Computed values

crystal & system & functional & remark & result \\
\hline
the reaction SiH2Cl2* → SiH2Cl* + Cl* on Si-terminated MnP-type RhSi(011) (axes b < a < c) precovered with 4.4 CH2CHCH2 per nm² & 1.58 nm² cell & optB88-vdW//rev-vdW-DF2 & the same calculation in rev-vdW-DF2 missed its lab check on clean surfaces' barriers; the layer rearranges into a higher form than its reference, and a lower one may exist; the barrier may be too high, as the path starts above the reactants' lowest state & activation energy of the reverse reaction from the separately adsorbed products 2.54 eV \\
Si$_{2}$H$_{6}$* + Cl* → SiH$_{3}$SiH$_{2}$* + HCl* on Ru(0001) (5.9 Cl/nm² precoverage) & A = 1.02 nm² & r²SCAN+rVV10//rev-vdW-DF2 & the same calculation in rev-vdW-DF2 missed its lab check on clean surfaces' barriers; an adsorbate has partly split; the barrier may be too high, as the path starts above the reactants' lowest state; a lower path, on which other bonds change too, may exist; the barrier may be too low, as DFT didn't follow the whole path & activation energy of the reverse reaction from the separately adsorbed products 1.56 eV \\
reaction CH$_{2}$CHCH$_{2}$* → CH$_{2}$CCH$_{2}$* + H* on Ni-terminated δ-Ni$_{2}$Si(100) (axes b < a < c) precovered with 1.9 Cl per nm² & A = 1.05 nm² & RPBE//rev-vdW-DF2 & the layer rearranges into a higher form than its reference, and a lower one may exist & activation energy of the reverse reaction from the separately adsorbed products 0.23 eV \\
Al(CH$_{3}$)$_{3}$* ⟶ Al(CH$_{3}$)$_{2}$* + CH$_{3}$* on Al/Rh-terminated RhAl(110) with a PF$_{3}$ areal density of 3.0 per nm² & A = 1.01 nm² & RPBE//rev-vdW-DF2 & - & activation energy of the reverse reaction from the separately adsorbed products 0.76 eV; transition-state energy referenced to the vapor-phase reactant 0.48 eV \\